- hexagonal BN(0001) grown on hexagonal CdSe(0001)B, coincidence cell 2: r2SCAN+rVV10 interface separation energy 0.367 J m-2, shortest film–substrate distance 2.50 Å, interface dipole -0.750 eV
- LiFeSi2O6 (#78): r2SCAN+U formation energy per atom -2.63 eV per atom
- Na3CuTa4O12 (sodium copper tantalum oxide) (#137), (1 1 2)-oriented surface: r²SCAN (remark: perhaps lowered by a distortion) surface energy γ 1.39 J m-2
- cubic SrSe(100) grown on cubic AlSb(100): r2SCAN+rVV10 interface separation energy 0.715 J m-2, shortest film–substrate distance 2.53 Å, interface dipole -2.11 eV
- hexagonal Mg(0001) grown on trigonal NiTe2(0001): r2SCAN+rVV10 interface separation energy 1.09 J m-2, shortest film–substrate distance 2.81 Å, Φ(Mg) − Φ(NiTe2) -0.798 eV
- cubic ZnSe(110)/rhombohedral CdCN2(11-20) heterojunction: r2SCAN+rVV10 with HSE06 band edges E_v(ZnSe) - E_v(CdCN2) 0.506 eV, E_c(ZnSe) - E_c(CdCN2) -0.750 eV
- P6/mmm HfB2(10-11) on F-43m ZnSe(110): r2SCAN+rVV10 with HSE06 band edges (remark: this method failed a lab check: a barrier's change between two metals on one substrate) Schottky barrier to the conduction band 0.204 eV, Schottky barrier to the valence band 2.14 eV
- hexagonal Ti(0001) grown on SiO2(101) [P4_12_12]: r2SCAN+rVV10 shortest film–substrate distance 2.07 Å, interface dipole -1.21 eV
- Fm-3m LiF(100) on F-43m CdS(100), fit 2: r2SCAN+rVV10 interface separation energy 0.301 J m-2, shortest film–substrate distance 2.55 Å, interface dipole -0.861 eV
- cubic NaBr(100)/trigonal La2O2S(01-11) heterojunction, coincidence cell 2: r2SCAN+rVV10 with HSE06 band edges E_v(NaBr) - E_v(La2O2S) -1.16 eV, E_c(NaBr) - E_c(La2O2S) 0.0969 eV
- cubic Co2FeAl(100) deposited on orthorhombic CaCl2(010): r2SCAN+rVV10 with HSE06 band edges (remark: this method failed a lab check: a barrier's change between two metals on one substrate) Schottky barrier to the conduction band 2.74 eV, Schottky barrier to the valence band 4.31 eV
- tetragonal LuPO4(100)/rhombohedral CuInO2(01-12) heterojunction: r2SCAN+rVV10 with HSE06 band edges E_v(LuPO4) - E_v(CuInO2) -2.67 eV, E_c(LuPO4) - E_c(CuInO2) 3.94 eV